Computed values

Q: What does r2SCAN+rVV10 give for monoclinic Sn2CaK2S4 (C2/m)?
A: The E_form is -1.30 eV/atom.

Task: estimate the SG4 result for the (1 0 0) facet of orthorhombic Sn2GeSi (Ama2) (H-terminated 8.5 Å slab).
Answer: E_vac − E_VBM 4.38 eV

Q: What does r²SCAN give for a neutral missing Co atom (v_Co) in rhombohedral Cu3Co3Te8 (R-3m) (28 atoms per supercell)?
A: The average outward displacement of the defect's nearest neighbors is 0.007 Å and the largest displacement of a host atom is 0.330 Å.

Task: estimate the PET-MAD-S 1.6+D3(BJ) (machine-learned potential) result for Zr3S5Te (P31m).
Answer: frequency of the lowest Γ-point optical mode (negative values denote imaginary frequencies) 64.02 cm-1